Computed values

Q: What does transition-state theory on rev-vdW-DF2//r2SCAN+rVV10 give for the reaction SiMe2(NMe2)2 → SiMe2(NMe2)* + NMe2* (SiMe2(NMe2)2 = bis(dimethylamino)dimethylsilane) on a-TiO2 with an OH site density of 4.1 sites/nm² (1.46 nm² cell, gas at 10 Pa) (remark: this method missed its lab check on sticking probabilities; a lower path may exist; one patch of a glass that a learned potential made; with estimated vibrations)?
A: The log10 of the rate constant of the reaction from the adsorbed state in s⁻¹ (250 °C) is 0.9.

Task: estimate the r2SCAN-D4/SMD//B3LYP-D4 result for the aqueous cleavage of the Si-H bond of Si-H on the dimer of a nine-atom cage cut from Si(100) and capped with H (a cluster model of silicon) by F⁻ (3 further explicit waters, etchant at 1 mol/L, associative path) (remark: this method missed its lab check; B3LYP-D4 and ωB97M-V disagree, so the saddle may be misplaced; a lower path may exist).
Answer: Gibbs energy barrier at 25 °C (largest rise from the reactants or any minimum reached first) 130.8 kJ/mol and log10 of the Eyring rate per bond in s⁻¹ (25 °C, 1 mol/L of etchant) -10.1

Q: What does PBEsol + Boltzmann transport with a constant mean free path give for Mo5SiB2 (I4/mcm) (r2SCAN structure) (remark: the same calculation in r2SCAN missed its lab check)?
A: The ordinary weak-field Hall coefficient at 295 K (negative if electron-like) (field along a) is -0.555 ×10⁻¹⁰ m³/C, the ordinary weak-field Hall coefficient at 295 K (negative if electron-like) (field along c) is -0.491 ×10⁻¹⁰ m³/C and the ordinary weak-field Hall coefficient at 295 K (negative if electron-like) (averaged over directions) is -0.533 ×10⁻¹⁰ m³/C.

Task: estimate the ωB97M-V//ωB97X-D3(BJ) result for gaseous InMe3(SMe2) (name: (dimethyl sulfide)trimethylindium) (remark: the ion is at best metastable).
Answer: In 5p share of the extra electron's orbital in the fragmented anion 56 %, In 5s share of the extra electron's orbital in the fragmented anion 18 %, C 2p share of the extra electron's orbital in the fragmented anion 9 %, H 1s share of the extra electron's orbital in the fragmented anion 7 %, share of the extra electron's orbital in the fragmented anion that lies outside the free atoms' occupied shells 7 % and root-mean-square radius of the extra electron's orbital in the fragmented anion 2.3 Å

Task: estimate the transition-state theory on rev-vdW-DF2//r2SCAN+rVV10 result for the reaction AlH3(NMe3) → AlH3* + NMe3* (AlH3(NMe3) = trihydrido(trimethylamine)aluminium) on pristine Cu(111) (0.88 nm² cell, gas at 10 Pa) (remark: this method missed its lab check on sticking probabilities; the product can fall back, so it assumes a further step that takes 1 s; the saddle may be that of another motion; with estimated vibrations).
Answer: log10 of the net rate per site in s⁻¹, ignoring competing reactions (150 °C) -3.3, log10 of the net rate per site in s⁻¹, ignoring competing reactions (250 °C) -2.8, log10 of the net rate per site in s⁻¹, ignoring competing reactions (350 °C) -3.7 and log10 of the net rate per site in s⁻¹, ignoring competing reactions (450 °C) -4.9

Task: estimate the HSE06 result for free-standing SnO monolayer with an O adatom (remark: one charge is never the lowest in HSE06 (negative U); such values missed their lab check).
Answer: transition level above valence band (+2/+1) 0.70 eV, transition level below conduction band (+2/+1) 3.29 eV, transition level relative to the vacuum level (+2/+1) -5.40 eV, transition level above valence band (+1/0) 0.54 eV, transition level below conduction band (+1/0) 3.45 eV and transition level relative to the vacuum level (+1/0) -5.56 eV

Task: estimate the one-shot HSE06 on r2SCAN+rVV10 orbitals and geometries result for a freestanding (010)-oriented ZrO2 thin film 4 cation layers thick, cut from the ferroelectric orthorhombic Pca2_1 phase (polar axis c, with 2 H2O taken up on each face per 27 Å² cell) (remark: the same calculation in r2SCAN+rVV10 missed its lab check; it may have no barrier to the lower form; only metastable).
Answer: surface energy (mean of both faces, relative to the crystal and free H2O at 0 K) -0.06 J/m2 and energy change from the bare film (per H2O taken up, negative if favorable) -1.493 eV

Task: estimate the r2SCAN+rVV10//rev-vdW-DF2 result for the reaction cyclo[C(CH2CH3)CH2CH2CHCHCH]* → cyclo[C(CH2CH3)CH2CHCHCHCH]* + H* on Mo(110) (remark: the same calculation in rev-vdW-DF2 missed its lab check).
Answer: activation barrier from the adsorbed reactant 0.21 eV and energy of the transition state relative to the gas-phase reactant -2.84 eV

Q: What does RPBE//rev-vdW-DF2 give for Al(N(CH3)2)(acac)* → Al(acac)* + N(CH3)2* on the Al/Co-terminated CoAl(110) surface (acac: acetylacetonate)?
A: The activation barrier from the adsorbed reactant is 0.99 eV.

Task: estimate the scalar-relativistic PBE0 result for the Cd + Re system (two neutral atoms in free space) (lowest electronic state found, head-on collision, by centre-of-mass energy) (remark: not checked against measurements; lacks spin-orbit coupling, which matters here).
Answer: distance of closest approach (at 1 eV) 2.366 Å, distance of closest approach (at 3 eV) 2.115 Å, distance of closest approach (at 10 eV) 1.817 Å, distance of closest approach (at 30 eV) 1.534 Å and distance of closest approach (at 100 eV) 1.226 Å

Task: estimate the optB88-vdW//r2SCAN+rVV10 result for the reaction Ru(tmm)(CO)3 → Ru(tmm)(CO)2* + CO (Ru(tmm)(CO)3 = tricarbonyl(trimethylenemethane)ruthenium) at a full inhibitor layer of (dimethylamino)trimethylsilane (bound by SiMe3(NMe2) + H* → SiC3H9* + C2H7N; 2.5 per nm²) on a-Si2N2O surface with 1.7 NH2 nm⁻², 3.4 OH nm⁻² and 3.4 NH nm⁻² (1.18 nm² cell) (remark: not checked against measurements; a spectator ligand has slipped on or left its metal; its edge-sharing tetrahedra may be unusually reactive; one patch of a glass that a learned potential made; the slab has a lower form).
Answer: reaction energy (from the separated reactants to the adsorbed products) 1.92 eV and reaction energy (from the separated reactants to the separated products) 2.09 eV

Task: estimate the RPBE result for one Pt atom adsorbed on O-covered TiN(111) (1 ML O at the positions of the next N plane) (remark: the same calculation in r2SCAN+rVV10 missed its lab check on barriers; the adatom is metastable, as it's lower once it enters or rearranges the surface; an idealized termination).
Answer: hopping diffusion barrier in the easiest direction 0.330 eV

Q: What does PBEsol on r2SCAN geometries give for V_Ni at the (110) APB in NiAl (Pm-3m) (with a shift of 1/2[1-11], after sliding sideways from the ideal structure) (remark: not checked against measurements; the reference site may not be converged)?
A: The segregation energy (on the site nearest the fault plane, negative if bound) is 0.386 eV and the segregation energy (on the lowest site near the fault, negative if bound) is -0.038 eV.

Q: What does r2SCAN+rVV10//rev-vdW-DF2 give for the reaction Ru(Me-amd)* + H* → Ru* + HMe-amd* on Ru(10-15) (HMe-amd: N,N'-dimethylacetamidine, Me-amd: N,N'-dimethylacetamidinate) (remark: the same calculation in rev-vdW-DF2 missed its lab check; the saddle is only one stage's, and another may be higher; DFT didn't follow the whole path)?
A: The activation barrier from the separately adsorbed reactants is 1.75 eV.

Q: What does rev-vdW-DF2 give for the reaction SiBr2I* → SiBr2* + I* on Si-terminated ZrSi2(021) (axes c < a < b)?
A: The Si-I distance in the transition state (breaking bond) is 3.04 Å, the magnitude of the transition state's imaginary frequency (rigid slab) is 10 cm-1, the net Bader charge on the adsorbate in the transition state is -0.64 e and the zero-point correction to the forward barrier is -0.01 eV.

Q: What does r2SCAN+rVV10 give for an N atom (bonded to O, and to 2 Si and Ti of the surface) of intact adsorbed NO on pristine C54 TiSi2(001) (coverage 0.64 per nm²) (remark: the thin slab distorts; the surface is metastable, as it has a lower form; at best metastable, as a reacted form is lower)?
A: The bond length N-O is 1.39 Å, the shortest bond length N-Si (to the surface) is 1.87 Å, the longest bond length N-Si (to the surface) is 1.88 Å, the bond length N-Ti (to the surface) is 2.09 Å and the height above the adsorbate-free surface's top heavy atom is 1.0 Å.

Q: What does r2SCAN+rVV10//rev-vdW-DF2 give for the reaction Ni(tmeda)Cl2* + SiI3* → Ni(tmeda)Cl* + SiClI3* on Ni/Si-terminated NiSi(111) (tmeda: tetramethylethylenediamine) (remark: this method puts whole depositions too far uphill)?
A: The reaction energy (each species adsorbed separately) is -0.09 eV.

Task: estimate the ωB97X-D3(BJ) result for gaseous SeO3 (name: selenium trioxide).
Answer: Se-O distance (center to ligand) 1.584 Å and O-Se-O angle 120 degrees

Task: estimate the LDA result for wurtzite ZnO with 8.33% Mg on the cation sublattice (stress-free, one quasi-random Zn44Mg4O48 cell, uniform polarization reversal through the layered hexagonal structure) (remark: the same calculation in r2SCAN+rVV10 missed its lab check; real films switch at far lower fields).
Answer: intrinsic coercive field from the path's steepest slope (forward) 18.4 MV/cm and intrinsic coercive field from the path's steepest slope (backward) 18.3 MV/cm

Q: What does transition-state theory on HSE06-D3(BJ)//r2SCAN+rVV10 give for the reaction Cl* + SiH3Me → H* + SiH2MeCl (SiH3Me = methylsilane) on Si(100)-(2×1), with one Cl on each dimer atom (1.18 nm² cell, gas at 10 Pa) (remark: r2SCAN+rVV10 missed its lab check on sticking probabilities)?
A: The Arrhenius activation energy of the reaction from the adsorbed state (250 °C) is 1.42 eV, the log10 of the rate constant of the reaction from the adsorbed state in s⁻¹ (250 °C) is -2.8, the log10 of the reverse rate constant in s⁻¹ (250 °C) is -0.6 and the log10 of the reaction probability per collision (250 °C) is -16.1.

Task: estimate the optB88-vdW//rev-vdW-DF2 result for WOF4 on W(110) (remark: the same calculation in rev-vdW-DF2 missed its lab check on binding energies).
Answer: harmonic free energy of adsorption at 10 Pa (200 °C) -1.55 eV, harmonic free energy of adsorption at 10 Pa (300 °C) -1.28 eV and harmonic free energy of adsorption at 10 Pa (400 °C) -1.01 eV

Task: estimate the r2SCAN+rVV10 result for a hexagonal wurtzite Al0.67Sc0.33N(0001) slab between the Si-terminated (111) surfaces of two CoSi2 electrodes shorted together (8 cation planes thick, ordered alloy with zigzag chains of the rarer cation, fluorite-type CoSi2 strained to fit the film, abrupt single-domain model) (remark: the same calculation in HSE06 missed its lab check; an electrode reconstructed).
Answer: electron barrier (interface that the polarization points away from) 0.98 eV, electron barrier (interface that the polarization points toward) 1.15 eV, hole barrier (interface that the polarization points away from) 2.34 eV and hole barrier (interface that the polarization points toward) 2.17 eV

Q: What does PBEsol give for YNiGe (Pnma) (r2SCAN structure, axes b < a < c)?
A: The product ρλ of resistivity and mean free path (constant mean free path, along a) is 19.0 ×10⁻¹⁶ Ω m², the product ρλ of resistivity and mean free path (constant mean free path, along b) is 11.2 ×10⁻¹⁶ Ω m², the product ρλ of resistivity and mean free path (constant mean free path, along c) is 21.9 ×10⁻¹⁶ Ω m² and the product ρλ of resistivity and mean free path (constant mean free path, from the conductivity's mean over directions) is 16.0 ×10⁻¹⁶ Ω m².

Q: What does r2SCAN-D4//ωB97X-D3(BJ) give for the electron-attachment-induced fragmentation of vapor-phase RuO2Br2 into RuOBr2⁻ and neutral O (remark: not checked against measurements)?
A: The thermochemical threshold energy at 0 K is 1.53 eV.